Computed values

1. O-substituted wurtzite Al0.75Sc0.25N (anion-site fraction 6.25%) with compensating cation vacancies (cation-site fraction 2.08%), (0001) film, in-plane biaxial strain 0%, a single quasi-random Al35Sc12N45O3 configuration: GGA-PBEsol (remark: the same calculation in r2SCAN+rVV10 missed its lab check) high-frequency dielectric constant perpendicular to the c axis 5.05, out-of-plane optical dielectric constant (parallel to c) 5.26
2. wurtzite GaN with Zn on 8.33% of the cation sites and Ti on 8.33% of the cation sites, stress-free, one quasi-random Ga40Zn4Ti4N48 cell: r2SCAN+rVV10 (remark: this method missed its lab check) high-frequency dielectric constant perpendicular to the c axis 5.76, out-of-plane optical dielectric constant (parallel to c) 6.08
3. wurtzite Al0.67Sc0.33N with substitutional Mg on 18.8% of cations, charge-compensated by N vacancies on 6.25% of the N sublattice, fully relaxed, single Al23Sc16Mg9N45 SQS: r2SCAN meta-GGA (remark: the same calculation in r2SCAN+rVV10 missed its lab check) high-frequency dielectric constant perpendicular to the c axis 4.96, out-of-plane optical dielectric constant (parallel to c) 5.27
4. La-doped wurtzite GaN with La on 33.3% of cation sites, (0001) film, in-plane biaxial strain 0%, a single quasi-random Ga32La16N48 configuration: r2SCAN meta-GGA (remark: the same calculation in r2SCAN+rVV10 missed its lab check) high-frequency dielectric constant perpendicular to the c axis 6.83, out-of-plane optical dielectric constant (parallel to c) 6.81
5. wurtzite ZnO with Mg on 50% of the cation sites, stress-free, one quasi-random Zn24Mg24O48 cell: r2SCAN meta-GGA (remark: the same calculation in r2SCAN+rVV10 missed its lab check) high-frequency dielectric constant perpendicular to the c axis 3.38, out-of-plane optical dielectric constant (parallel to c) 3.45
6. AlN (wurtzite), Li content 4.17% and Ta content 4.17% of cation sites, fully relaxed, single Al44Li2Ta2N48 SQS: DFT-LDA (remark: the same calculation in r2SCAN+rVV10 missed its lab check) high-frequency dielectric constant perpendicular to the c axis 4.68, out-of-plane optical dielectric constant (parallel to c) 4.98
7. w-AlN:(Hf,C) with Hf substituting 8.33% of cations and C substituting 8.33% of anions, fully relaxed, single Al44Hf4C4N44 SQS: r2SCAN meta-GGA (remark: the same calculation in r2SCAN+rVV10 missed its lab check) high-frequency dielectric constant perpendicular to the c axis 4.66, out-of-plane optical dielectric constant (parallel to c) 5.00
8. AlN (wurtzite), Ca content 8.33% and Si content 8.33% of cation sites, (0001) film, in-plane biaxial strain +2%, a single quasi-random Al40Ca4Si4N48 configuration: r2SCAN+rVV10 (remark: this method missed its lab check) high-frequency dielectric constant perpendicular to the c axis 4.41, out-of-plane optical dielectric constant (parallel to c) 4.54